Computed values

We ran DFT (r2SCAN) on a (101)-oriented tetragonal SrMoO4 surface (terminated by Sr over O) and found that its surface energy is 0.65 J/m2. We ran DFT (r2SCAN) on a (001)-oriented Ta2Co2AlSb surface (space group #122) (terminated by a half layer of Co over Ta2AlSb, from the bulk band edges) and found that its electron affinity is 3.09 eV.